DFT results

compound; space group; functional; remark; lowest plasmon energy (best-conducting or mean polarization) [eV]
Ta3VO8; Cm; r²SCAN, for the best-conducting or the mean polarisation; above a zero of ε1 at 1.80 eV that is too damped to count; 2.11
Ga3S4; P-43m; r²SCAN+rVV10, for the best-conducting or the mean polarisation; -; 1.71
ZrTa2C3; Immm; r²SCAN, for the best-conducting or the mean polarisation; above a zero of ε1 at 2.21 eV that is too damped to count; 22.52
YRhGe2; Cmcm; r²SCAN, for the best-conducting or the mean polarisation; above a zero of ε1 at 3.11 eV that is too damped to count; 16.50
La2Rh2Sn; C2/c; r²SCAN, for the best-conducting or the mean polarisation; above a zero of ε1 at 1.93 eV that is too damped to count; 11.81
Ba2InO; Cmcm; r²SCAN+rVV10, for the best-conducting or the mean polarisation; above a zero of ε1 at 2.85 eV that is too damped to count; 9.00
SrInBi2; P4/mmm; r²SCAN, for the best-conducting or the mean polarisation; -; 11.21
Fe4Ni; R-3m; r²SCAN, for the best-conducting or the mean polarisation; -; 7.03
VMo4Si3; I4/mcm; r²SCAN, for the best-conducting or the mean polarisation; above a zero of ε1 at 0.30 eV that is too damped to count; 22.10
SrCu2Sb2; I4/mmm; r²SCAN, for the best-conducting or the mean polarisation; above a zero of ε1 at 0.65 eV that is too damped to count; 13.49
In3Se2; R-3m; r²SCAN+rVV10, for the best-conducting or the mean polarisation; above a zero of ε1 at 1.68 eV that is too damped to count; 13.33
CaAu3Si; P4/nmm; r²SCAN, for the best-conducting or the mean polarisation; above a zero of ε1 at 7.21 eV that is too damped to count; 11.41
TbFeB; P4/nmm; r²SCAN, for the best-conducting or the mean polarisation; above a zero of ε1 at 1.44 eV that is too damped to count; 15.18
Ba2ScO4; I4/mmm; r²SCAN, for the best-conducting or the mean polarisation; above a zero of ε1 at 0.83 eV that is too damped to count; 2.12
Rh7Pt2; P-31m; r²SCAN, for the best-conducting or the mean polarisation; -; 8.58
Ta5Ge3; I4/mcm; r²SCAN, for the best-conducting or the mean polarisation; above a zero of ε1 at 0.93 eV that is too damped to count; 20.98
HfTi5C4; C2/m; r²SCAN, for the best-conducting or the mean polarisation; above a zero of ε1 at 0.95 eV that is too damped to count; 21.11
Sc4CoGe8; Pmm2; r²SCAN, for the best-conducting or the mean polarisation; above a zero of ε1 at 1.73 eV that is too damped to count; 16.68
Ti5Te4; I4/m; r²SCAN, for the best-conducting or the mean polarisation; above a zero of ε1 at 0.27 eV that is too damped to count; 17.83
YZr2Sn; Fm-3m; r²SCAN, for the best-conducting or the mean polarisation; above a zero of ε1 at 2.35 eV that is too damped to count; 15.00
Y4GaTe3; P2/c; r²SCAN+rVV10, for the best-conducting or the mean polarisation; above a zero of ε1 at 0.72 eV that is too damped to count; 15.52
Sc5Si6; Cmmm; r²SCAN, for the best-conducting or the mean polarisation; above a zero of ε1 at 1.32 eV that is too damped to count; 16.58
IrGa2; Fm-3m; r²SCAN+rVV10, for the best-conducting or the mean polarisation; above a zero of ε1 at 5.56 eV that is too damped to count; 15.79
Y4P3S; R-3m; r²SCAN+rVV10, for the best-conducting or the mean polarisation; -; 1.27